First-principles data

formula; space group; system; theory; result
Ir; Fm-3m; randomly placed In atoms on Ir sites, 12.0 per 100 lattice sites; GGA-PBEsol; "typical dNN(In–In) 2.88 Å; typical distance d(In–Ir) to the closest Ir atom 2.73 Å; typical dNN(Ir–Ir) 2.66 Å"
copper; Fm-3m, cubic; indium atoms randomly occupying copper lattice sites, 5.8 defects per 100 lattice sites; GGA-PBEsol; "typical dNN(In–In) 3.31 Å; typical distance d(In–Cu) to the closest Cu atom 2.58 Å; typical dNN(Cu–Cu) 2.48 Å"